atomic oxygen overlayer on the rhodium (100) surface, 1.16 nm² of surface per periodic cell
functional: rev-vdW-DF2
remark: the surface itself rearranges
adsorbate formation energy averaged over the layer, 5.2 nm⁻², with the chemical potential set by O2(g): -2.09 eV
adsorbate formation energy averaged over the layer, 7.7 nm⁻², with the chemical potential set by O2(g): -2.03 eV
adsorbate formation energy averaged over the layer, 10.3 nm⁻², with the chemical potential set by O2(g): -1.84 eV

Al-terminated NiAl(100) with an adlayer of Ni atoms, 1.0 nm² of surface per periodic cell
functional: optB88-vdW//rev-vdW-DF2
remark: not checked against measurements
mean formation energy per adsorbate under Ni-rich conditions (μ_Ni of the bulk solid) at 1.0 nm⁻²: -0.28 eV
mean formation energy per adsorbate under Ni-rich conditions (μ_Ni of the bulk solid) at 10.0 nm⁻²: -0.31 eV
mean formation energy per adsorbate under Ni-rich conditions (μ_Ni of the bulk solid) at 12.1 nm⁻²: -0.29 eV
mean formation energy per adsorbate under Ni-rich conditions (μ_Ni of the bulk solid) at 23.1 nm⁻²: -0.03 eV

an adlayer of Me-amd on Al/Cu-terminated η2-CuAl(001) (axes b < c < a), 1.48 nm² cell, Me-amd: N,N'-dimethylacetamidinate
functional: RPBE//rev-vdW-DF2
remark: not checked against measurements; a forced packing, past saturation
mean formation energy per adsorbate at 4.1 per nm², referenced to CH4(g), NH3(g) and H2(g): 5.62 eV

cyclopentadienyl overlayer on Ni2Al3(10-11) (Al-terminated), 1.21 nm² of surface per periodic cell
functional: optB88-vdW//rev-vdW-DF2
remark: not checked against measurements; a forced packing, past saturation
average formation energy per adsorbate at a coverage of 5.8 nm⁻², relative to gas-phase CH4 and H2: 5.88 eV

an adlayer of acac on Al/Ru-terminated RuAl(110), 1.77 nm² cell, acac: acetylacetonate
functional: RPBE//rev-vdW-DF2
remark: not checked against measurements
mean formation energy per adsorbate at 0.6 per nm², referenced to CH4(g), H2O(g) and H2(g): 5.92 eV
mean formation energy per adsorbate at 1.1 per nm², referenced to CH4(g), H2O(g) and H2(g): 5.91 eV
mean formation energy per adsorbate at 1.7 per nm², referenced to CH4(g), H2O(g) and H2(g): 6.10 eV
mean formation energy per adsorbate at 2.3 per nm², referenced to CH4(g), H2O(g) and H2(g): 6.23 eV
mean formation energy per adsorbate at 2.8 per nm², referenced to CH4(g), H2O(g) and H2(g): 6.47 eV
mean formation energy per adsorbate at 3.4 per nm², referenced to CH4(g), H2O(g) and H2(g): 6.80 eV

adlayer of NH2 on the Al-terminated (110) surface of D0₂₃-type ZrAl3, 1.47 nm² of surface per periodic cell
functional: rev-vdW-DF2
remark: not checked against measurements; the surface itself rearranges; at best metastable in rev-vdW-DF2; lies above a mixture of thinner and denser layers in rev-vdW-DF2; may be far too high, as forms that rebuild the surface were set aside
average formation energy per adsorbate at a coverage of 15.0 nm⁻², relative to gas-phase NH3 and H2: -0.40 eV

Ir(100) bearing an acac adlayer, 1.19 nm² cell, acac: acetylacetonate
functional: optB88-vdW//rev-vdW-DF2
remark: not checked against measurements
mean formation energy per adsorbate at 0.8 per nm², referenced to CH4(g), H2O(g) and H2(g): 3.51 eV
mean formation energy per adsorbate at 1.7 per nm², referenced to CH4(g), H2O(g) and H2(g): 3.37 eV
mean formation energy per adsorbate at 2.5 per nm², referenced to CH4(g), H2O(g) and H2(g): 3.81 eV
mean formation energy per adsorbate at 3.4 per nm², referenced to CH4(g), H2O(g) and H2(g): 4.08 eV
mean formation energy per adsorbate at 5.0 per nm², referenced to CH4(g), H2O(g) and H2(g): 4.85 eV